PBEsol+SOC gives Na2VS2F (C2/m) (at 16 GPa) a magnetic moment of 0.00 μB/atom.
PET-OMat-S (machine-learned potential) gives Hf3Zr2O10 (R-3m) an elastic constant C44 of 171.3 GPa, a Poisson's ratio (Hill average) of 0.299, a longitudinal speed of sound in a polycrystal of 6.610 km/s, a transverse speed of sound in a polycrystal of 3.537 km/s and an elastic Debye temperature of 529.1 K.
DFT (r2SCAN) predicts that TaNb₃As₂P₂ (#5) (+4.5% biaxial strain parallel to (001), zero out-of-plane strain) has a density of states within about 0.2 eV of the Fermi level of 0.177 states/eV per atom, an energy relative to the unstrained cell of 83.71 meV/atom and a mean in-plane stress, positive in tension of 16.16 GPa.
PET-OMat-S (machine-learned potential) predicts that YAu2Sn2 (P4/nmm) has a lowest optical phonon at the zone centre (negative if imaginary) of -32.18 cm⁻¹.
MACE-MPA-0 (machine-learned potential) gives AuSO₄ (#82) a formation energy of -0.92 eV/atom.
hybrid DFT (HSE06) gives SrLaFeSnO₆ (#7) (remark: not the ground state) a lattice constant a of 5.623 Å, a lattice constant b of 5.675 Å, a lattice constant c of 9.743 Å, a density of 6.492 g/cm³, a mean distance to the nearest neighbour of 2.112 Å and a β of the conventional cell of 125.1 °.
DFT (PBEsol) predicts that Zr2VReGe2 (P-4m2) has a density of 9.406 g/cm³, a mean distance to the nearest neighbour of 2.651 Å, a lattice constant a of 3.733 Å, a lattice constant c of 7.157 Å and a mean distance from the Re site to its 8 nearest neighbours of 2.626 Å.
r2SCAN-L gives MoCo₂Pt (#123) (remark: doubtful) a formation energy of 0.00 eV/atom.